With r2SCAN+rVV10, we obtain for rhombohedral RbGeI3 a density of 4.34 g/cm³, an energy above competing phases of 33 meV/atom and a cohesive energy of 2.71 eV/atom. With r2SCAN+rVV10, we obtain for BiGaO3 in Pcca, no. 54 a density of 7.92 g/cm³, an energy above competing phases of 16 meV/atom and a cohesive energy of 4.57 eV/atom. With r2SCAN meta-GGA, we obtain for Gd2MgTe4 in Fd-3m, no. 227 a density of 5.61 g/cm³, an energy above competing phases of 17 meV/atom and a cohesive energy of 4.16 eV/atom. Calculations on CsNa4Au in I4/mcm, no. 140 with r2SCAN meta-GGA yield a density of 2.67 g/cm³, an energy above competing phases of 39 meV/atom, a cohesive energy of 1.50 eV/atom and a states at Fermi level of 0.34 per eV per atom. Calculations on (H3O)Br·H2O in P-1, no. 2 with r2SCAN+rVV10 yield a density of 2.29 g/cm³. In the lab, HBr(H2O)2 (solid, P21/c) shows a density of 2.11 g/cm³ (258 K). Calculations on RbAsF6 in R-3, no. 148 with DFT (PBE) yield a density of 2.33 g/cm³, an energy above competing phases of 8 meV/atom and a cohesive energy of 3.76 eV/atom. Calculations on Ti2Pd2In in P4/mbm, no. 127 with r2SCAN meta-GGA yield a density of 8.30 g/cm³, a cohesive energy of 4.53 eV/atom and a states at Fermi level of 0.787 per eV per atom. Calculations on RbLiPt in P63/mmc, no. 194 with r2SCAN meta-GGA yield a density of 5.94 g/cm³, an energy above competing phases of 317 meV/atom and a cohesive energy of 2.78 eV/atom.